NaCl-type silver iodide / revPBE+D3(BJ) / CBM effective mass: 0.26 m₀; vs lab value: AgI (phase not stated): electron mass = 0.53 m_e (weighted average over directions)
Sc5GaN6 (P4/mmm), -1% biaxial strain in the (001) plane / PBEsol / lattice parameter a: 3.115 angstrom / c-axis lattice parameter: 13.36 angstrom / ρ_calc: 4.849 g/cm³ / average nearest-neighbour interatomic distance: 2.184 angstrom / shortest center-to-vertex distance in the N coordination polyhedron: 2.159 angstrom / longest N–X distance (X = first-shell neighbor): 2.271 angstrom